Calculations on trigonal AgTe2O6 (space group P-31m, No. 162) with r²SCAN yield an absorption of a small sphere in water (400 to 700 nm) of 7.0 μm²/μm³ and an absorption of a small sphere in water (700 to 1350 nm) of 11 μm²/μm³.

Calculations on Rh2Cu (space group P-3m1) with r²SCAN yield an absorption of a small sphere in water (400 to 700 nm) of 9.8 μm²/μm³ and an absorption of a small sphere in water (700 to 1350 nm) of 1.9 μm²/μm³.

With r²SCAN, we obtain for tetragonal AlCuPt2La (space group I-4m2, No. 119) an absorption of a small sphere in water (400 to 700 nm) of 19 μm²/μm³ and an absorption of a small sphere in water (700 to 1350 nm) of 5.3 μm²/μm³.

With r2SCAN+rVV10, we obtain for PdSbTe (space group P21/c) an absorption of a small sphere in water (400 to 700 nm) of 14 μm²/μm³ and an absorption of a small sphere in water (700 to 1350 nm) of 5.6 μm²/μm³.

Calculations on tetragonal SnGa3Ni4La2 (space group P-4m2, No. 115) with r²SCAN yield an absorption of a small sphere in water (400 to 700 nm) of 22 μm²/μm³ and an absorption of a small sphere in water (700 to 1350 nm) of 5.7 μm²/μm³.

Calculations on tetragonal Al4In3ZnBa2 (space group P-4m2, No. 115) with r²SCAN yield an absorption of a small sphere in water (400 to 700 nm) of 11 μm²/μm³ and an absorption of a small sphere in water (700 to 1350 nm) of 5.2 μm²/μm³.

Calculations on tetragonal SnAu7Ca2 (space group P-4m2, No. 115) with r²SCAN yield an absorption of a small sphere in water (400 to 700 nm) of 28 μm²/μm³ and an absorption of a small sphere in water (700 to 1350 nm) of 4.3 μm²/μm³.

Calculations on orthorhombic PdIrMo2 (space group Pmm2, No. 25) with r²SCAN yield an absorption of a small sphere in water (400 to 700 nm) of 7.7 μm²/μm³ and an absorption of a small sphere in water (700 to 1350 nm) of 3.9 μm²/μm³.